Calculated properties

HSE06 hybrid DFT predicts that Ti on Hf's site next to Y on Hf's site in monoclinic HfO2 (space group P21/c) (charge 0, spin 1/2, about C1 symmetry, nucleus: Hf with 7 O at 2.01 to 2.28 Å, 2.16 Å from the atom with the most spin) (remark: a lower, rearranged state exists; the isotropic part lacks core polarization) has an isotropic ¹⁷⁷Hf hyperfine coupling a of -13.2 MHz and an axial ¹⁷⁷Hf hyperfine coupling b (A∥ = a + 2b) of 0.58 MHz.
LAK on r2SCAN geometries predicts that an O atom (bonded to 3 Ga; 2.33 Å from the defect) at an O vacancy holding one H (charge -1; as H on metal; the missing O was bonded to 2 Ga; nearest metals Ga at 1.4 Å, Ga at 1.7 Å, Ga at 2.6 Å, In at 2.9 Å and In at 3.5 Å) in amorphous InGaO_x (In/Ga = 1/2) (remark: such values missed their lab check; a learned potential made the glass; metals trap two of the electrons, and in HSE06 such forms are almost never as stable as charge +1) has a quadrupole coupling C_Q of ¹⁷O of 4.14 MHz.
r2SCAN+rVV10 gives Sb₂Te₃ (antimony telluride) (space group No. 166) (tetradymite structure, (0001)[11̄00] shear, other stresses relaxed) a distance between the Sb-Te neighbours that the load stretches most (at 7% shear strain) of 3.006 Å.
DFT (PBEsol) gives an isolated Na adatom on the bare GaN(101̄0) surface (remark: the same calculation in r2SCAN+rVV10 missed its lab check on barriers) a hopping diffusion barrier in the easiest direction of 0.099 eV and a hopping diffusion barrier in the second easiest direction of 0.830 eV.
HSE06 hybrid DFT gives a Si vacancy near the interface of nitrided SiO2 on the polar faces of 4H-SiC (5.8 Å into the 4H-SiC from interface 1, the Si face, (0001), of 4H-SiC against nitrided SiO2, at a site bonded to 4 C) (remark: one site in one model; the defect moves or rebonds away from this site) a net spin moment (charge state 0) of 2 μB, a shortest distance across the vacancy, C-C (charge state 0) of 1.53 Å and a largest Hirshfeld spin of one atom, on C (charge state 0) of 0.46 μB.
optB88-vdW//rev-vdW-DF2 gives RuOF₄ on Al-precovered Ru(0001) (13.8 Al/nm²) (A = 1.02 nm²) (remark: the same calculation in rev-vdW-DF2 missed its lab check on clean surfaces; an adsorbed state may be short-lived; it may split as it lands) an adsorption energy (negative if bound) of -8.08 eV and a change in adsorption energy from the clean surface (positive if weaker) of -3.40 eV.
PBE0-D3(BJ) on r2SCAN+rVV10 geometries predicts that the reaction Si-O + HCl → Si-Cl + H-O of one molecule with one Si-O bond in amorphous phase of MgSiO₃ (one scissile bond of 1.62 Å chosen for a low-energy product, 4 O around the attacked Si, 1 Si and 2 Mg around the leaving O at 93° and 145° to the scissile bond) (remark: a learned potential made the glass) has a calculated gap of the cell at Γ (before the molecule comes) of 6.20 eV.
ωB97M-V//ωB97X-D3(BJ) gives the reaction of WClF₅ with HCl to form WCl₂F₄ and HF in the gas phase (remark: this method missed its lab check on transition metals' reaction enthalpies) a reaction enthalpy at 298 K of 38.8 kJ/mol, a Gibbs energy of reaction at 100 °C and 1 bar of 42.1 kJ/mol, a Gibbs energy of reaction at 200 °C and 1 bar of 43.0 kJ/mol, a Gibbs energy of reaction at 300 °C and 1 bar of 43.9 kJ/mol and a Gibbs energy of reaction at 400 °C and 1 bar of 44.9 kJ/mol.